First-principles data

Au5 Ta1 [P-62m, No. 189] by GGA-PBEsol => bulk modulus 197 GPa
Ag1 Cd2 Nb1 [P4/mmm, No. 123] by PET-OMAD-S (machine-learned potential) => lowest zone-centre optic mode frequency (negative when imaginary) 85.20 cm^-1
Ir1 La4 Zn3 [P4/mmm, No. 123] by GGA-PBEsol => bulk modulus 64 GPa
Mg5 Pd1 [P-62m, No. 189] by r²SCAN => density of states within about 0.2 eV of the Fermi energy 0.356 states/eV per atom, orientationally averaged unscreened plasma frequency 6.753 eV, Drude ħω_p (ab-plane component) 6.749 eV, ωp ∥ c 6.762 eV, orientation-averaged ρλ product 10.70 10⁻¹⁶ Ω m², basal-plane ρλ 10.54 10⁻¹⁶ Ω m²
HfZr5N6 [P-6m2] by HISS => density of states within about 0.4 eV of the Fermi energy 0.191 states/eV per atom
Br1 Cl1 H2 K4 [P2/m, No. 10], +3% biaxial strain in the (001) plane, other dimensions held by PET-OMat-S (machine-learned potential) => lowest zone-centre optic mode frequency (negative when imaginary) 50.94 cm^-1
Pt2 Zn1 Zr1 [P4/mmm, No. 123] by GGA-PBEsol => stiffness matrix element C13 156.4 GPa, stiffness matrix element C33 296.8 GPa, stiffness matrix element C44 43.00 GPa, νH 0.372, isotropic aggregate VP 4.325 km s⁻¹, polycrystalline transverse sound velocity 1.952 km s⁻¹
Al1 As1 H1 Na1 [P63mc, No. 186], +2% uniaxial strain along [11-20], other dimensions held by rSCAN => calculated bandgap 2.25 eV
Ca2 O1 Te1 [P4/nmm, No. 129] by r²SCAN => ΔHf -2.56 eV atom⁻¹
La1 Li1 Na1 Sc1 Te4 [P2/m, No. 10] by LDA+SOC (remark: doubtful) => conduction-band effective mass 0.53 m₀
K3HfZr2Te6 [Cm] by MACE-MPA-0 (machine-learned potential) => volume 32.1 Å³ per atom
Ir1 Ni1 W2 [P4/mmm, No. 123] by GGA-PBEsol => density of states within about 0.2 eV of the Fermi energy 0.843 states/eV per atom, mean magnitude of the group velocity on the Fermi surface 4.048 10⁵ m/s, GH 150.4 GPa, isotropic Young's modulus in the Voigt–Reuss–Hill (VRH) scheme 390.0 GPa, stiffness matrix element C11 616.3 GPa, stiffness matrix element C12 115.6 GPa
Ga3 Y4 Zn1 [P4/mmm, No. 123] by GGA-PBEsol => bulk modulus 72 GPa
PtTe2 [P-3m1], +1% uniaxial strain along [11-20], other dimensions held by HSE06 (remark: without LO-TO splitting) => highest Γ-point phonon frequency 175 cm^-1
Au2 Cd1 S3 Sn1 Te1 [Cm, No. 8] by GGA-PBEsol (remark: without LO-TO splitting) => highest Γ-point phonon frequency 328 cm^-1
Ag1 Mg2 Ti3 [P4/mmm, No. 123] by r²SCAN (remark: doubtful) => magnetization M 0.23 μ_B/atom